TaMo2Si2C5 in P3m1 was studied in HSE06 (remark: doubtful: the k-mesh, or the interpolation on it, may be too coarse), where its density of states within about 0.2 eV of the Fermi level equals 0.242 states/eV per atom.
V2WMo in Fm-3m (on the lattice of Ta2WMo) was studied in PET-MAD-S 1.6 (machine-learned potential), where its lowest optical phonon at the zone centre (negative if imaginary) equals 129.5 cm⁻¹.
Y2GeBr2 in R-3m was studied in LDA (remark: without LO-TO splitting), where its highest zone-center phonon equals 235 cm-1.
Within PBEsol, KNa2RbAg2Bi2 in Pm is found to have a transverse speed of sound in a polycrystal of 1.163 km/s and an elastic Debye temperature of 122.3 K.